Simulation summary

Task: estimate the AM05 result for hexagonal Sc₂MgC₂ in P-6m2, no. 187 ((0001) in-plane biaxial strain of -1%).
Answer: cell volume per atom 15.1 Å³ per atom

Q: What does MACE-MPA-0 (machine-learned potential) give for tetragonal SnK₂F₄ in I4/mmm, no. 139 (remark: without LO-TO splitting)?
A: The highest-frequency Γ mode without LO–TO splitting is 312 cm^-1.

Q: What does LDA give for trigonal InKBr₂ in P-3m1, no. 164 (remark: doubtful)?
A: The directionally averaged hole effective mass (harmonic mean) is 1.029 m_e.

Q: What does PBEsol give for beta-tritin tetranitride (under uniaxial strain of +1% in the [0001] direction)?
A: The cell volume per atom is 16.6 Å³ per atom.